Computed values

## clean RuAl(110), surface Al atom (bonded to 6 Ru and 3 Al, and to 2 C and Ru of the adsorbate; 0.1 Å below the adsorbate-free surface's top heavy atom) beside intact adsorbed tricarbonyl(2,3-dimethylbutadiene)ruthenium, θ = 1.00 nm⁻²
r²SCAN+rVV10 results
remark: at best metastable, as a reacted form is lower
shortest bond length Al-Ru: 2.47 Å
longest bond length Al-Ru: 2.66 Å
shortest bond length Al-Al: 2.89 Å
longest bond length Al-Al: 2.93 Å
shortest bond length Al-C (to the adsorbate): 2.23 Å
longest bond length Al-C (to the adsorbate): 2.34 Å